- cubic zirconium carbide (space group Fm-3m, cubic), vacancy-assisted bismuth migration, on C's site, paired with a vacancy of C, rich limits set by the pure elements or spontaneous vacancies, ignoring other compounds: optB86b-vdW on r2SCAN geometries (remark: the same calculation in r2SCAN missed its lab check; diffusion in real samples may be far faster) Zr-rich activation energy for diffusion via equilibrium vacancies 3.40 eV, C-rich activation energy for diffusion via equilibrium vacancies 4.59 eV
- subsurface F_i in Cu(100), the most weakly bound atom of an adsorbed layer of 5.1 F atoms/nm² (3 per cell), with the others left on the surface, most stable site 2.15 to 4.3 Å deep: rev-vdW-DF2 (remark: metastable, as a structure with another adatom moved lies lower) largest atomic displacement in the host lattice caused by all the cell's fluorine atoms together 1.15 Å, substrate deformation energy per supercell caused by all its F atoms 2.26 eV
- amorphous SiO2 slab bearing 4.1 OH per square nanometer of surface, band of the Si-O stretch of O bonded to Hf and Si (the lower in wavenumber of 2 such; 3 modes per cell) at the reacting site after the step O-H* + (O)2Hf(NEtMe)2* → (O)3Hf(NEtMe)* + HNEtMe (earlier: Hf(NEtMe)4 binds at O-H and loses NEtMe as HNEtMe, then the grafted group loses NEtMe as HNEtMe to another O-H), 1.5 nm² cell: r2SCAN+rVV10 (remark: one small patch, and a learned potential made the glass; the product may have lower forms) d_avg of the bonds involved in the stretching mode 1.608 Å, longitudinal interatomic force constant (Cartesian IFC) of the bond 27.2 eV/Å², relative contribution of the named vibration to the band 62 %
- monoclinic hafnium oxide (space group P2_1/c), technetium substitutional on hafnium, charge 0, spin 3/2, about C1 symmetry, nucleus: O with 3 Hf at 2.07 to 2.13 Å, 2.71 Å from the atom with the most spin: HSE06 principal component of A(¹⁷O) with the smallest absolute value -4.91 MHz, ¹⁷O A-tensor eigenvalue of intermediate magnitude -5.09 MHz, oxygen-17 hyperfine interaction tensor eigenvalue farthest from zero -11.3 MHz, A_iso^core(¹⁷O) 1.42 MHz